DFT results

Calculations on a neutral Ta_Hf center in HfTaC2 (space group R-3m, rhombohedral) (supercell size: 28 atoms) with DFT-r2SCAN yield a density of states N(E) averaged over approximately EF ± 0.4 eV of 0.261 states/eV per atom.
With sX-LDA, we obtain for the (001) surface of Rb2CdF4 (space group I4/mmm, tetragonal) (13.8-Å-thick slab) a calculated minimum direct band gap of 6.772 eV.
With DFT-PBEsol, we obtain for a S_O center (site 3 of 4) in Rb4CuSi2O7 (space group P-1, triclinic) (substituted fraction x = 1/14) a ΔE_sub of 2.57 eV.
Calculations on BeCdGe2As4 (space group I-4, tetragonal) with WC (remark: doubtful: the gap is so narrow that the bands may be inverted) yield a reciprocal of the direction-averaged inverse hole effective mass of 0.070 m_0.